Calculated properties

Compound & Symmetry & Method & Remark & Formation energy [eV per atom] \\
\hline
As2 Co1 O6 & P-31m, #162 & r²SCAN+rVV10 & not the ground state & -1.38 \\
Cs1 Sb1 Zn1 & F-43m, #216 & HSE & - & 0.07 \\
Pd1 S2 V1 & P-6m2, #187 & PET-OMat-S (machine-learned potential) & - & -0.72 \\
Al4 Ga1 P5 & I-4, #82 & GGA-PBEsol & - & -0.54 \\
Hf2 Mo3 Ta1 & Cmm2, #35 & HSE & doubtful: it includes the strain energy of another functional's geometry & 0.11 \\
Sr2MgAl3 & Cm & GGA-PBEsol & - & -0.20 \\
Ga2 Mg2 Se5 & P-3m1, #164 & rev-vdW-DF2 & - & -0.89 \\
Cs1 La1 O8 Se2 & P-3m1, #164 & BEEF-vdW & - & -1.60 \\
Cu1 Sb1 Te2 & Pnma, #62 & HSE & doubtful: it includes the strain energy of another functional's geometry & -0.15 \\
Al2 S1 Se1 & Cm, #8 & r²SCAN+rVV10 & doubtful: it includes the strain energy of another functional's geometry & -0.88 \\
Cd1 S1 Se1 Zn1 & Cm, #8 & r²SCAN & - & -0.84 \\
Co2 Cr1 Ta2 V1 & C2/m, #12 & PET-OMat-S (machine-learned potential) & - & -0.20 \\